According to r²SCAN+U, monoclinic Fe₇Si₂O₁₂ in C2/c, no. 15 has a calculated minimum direct energy gap of 0.42 eV.
At the hybrid DFT (HSE06) level, monoclinic NpBa₂Tl₃S₆ in C2/m, no. 12 shows a calculated minimum direct energy gap of 1.52 eV.
According to r²SCAN+rVV10, monoclinic PbGe₂Cl₆ in C2/c, no. 15 has a calculated minimum direct energy gap of 3.37 eV and a calculated fundamental gap including spin–orbit effects of 3.20 eV.
At the hybrid DFT (HSE06) level, cubic RuAlSr₂O₆ in Fm3̄m, no. 225 shows a calculated minimum direct energy gap of 2.10 eV.